Simulation summary

a-InGaZnO4 (cooling rate 270 K/ps), O atom (bonded to 2 Ga and 2 Zn; 3.97 Å from the defect) at an O vacancy (charge +2; the missing O was bonded to 3 In and 1 Zn; nearest metals In at 1.8 Å, Zn at 2.2 Å, In at 2.4 Å, In at 2.6 Å and Zn at 3.3 Å); r²SCAN (remark: such values missed their lab check; a learned potential made the glass; includes a lasting rearrangement of the glass); quadrupole coupling C_Q of ¹⁷O: -3.03 MHz; field-gradient asymmetry η: 0.42